Computed values

Within transition-state theory on optB88-vdW//r²SCAN+rVV10 (no better than guessing on published processes), the initial uptake of methoxo(methyl)bis(methylcyclopentadienyl)hafnium after the inhibitor trimethoxy(propyl)silane (100 Pa; a full layer wherever it stays) on bare Cu(111) versus amorphous SiO2 with 4.1 OH per nm² (precursor at 10 Pa) (remark: r2SCAN+rVV10 missed its lab check on sticking probabilities; first steps on ideal surfaces, not a film's selectivity; one patch of a glass that a learned potential made; the limits are for a further step that takes 1 s or no time; the reference surface relaxed to a lower form; the slab has a lower form; this approach missed its lab check on selectivity; uptake on Cu(111) may be too high) is found to have a lower bound on the orders of magnitude by which uptake is faster on Cu(111) than on SiO$_2$ at 150 °C of -10.3, a lower bound on the orders of magnitude by which uptake is faster on Cu(111) than on SiO$_2$ at 250 °C of 26.8, a lower bound on the orders of magnitude by which uptake is faster on Cu(111) than on SiO$_2$ at 350 °C of 22.6, an upper limit of the common logarithm of the uptake rate on Cu(111) divided by that on SiO$_2$, 150 °C of -2.1, an upper limit of the common logarithm of the uptake rate on Cu(111) divided by that on SiO$_2$, 250 °C of 33.4 and an upper limit of the common logarithm of the uptake rate on Cu(111) divided by that on SiO$_2$, 350 °C of 28.1.